Crystal  System  Functional  Remark  Free-surface segregation energy, ΔE_seg^FS, relative to substitutional solute in bulk Ir, for the lowest-energy site on either fracture surface (negative = segregation favored) [eV]
Cu at the Σ7 (321)[-111] symmetric tilt grain boundary in fcc Ir  one solute atom per 0.83 nm²  r²SCAN  not checked against measurements  -1.21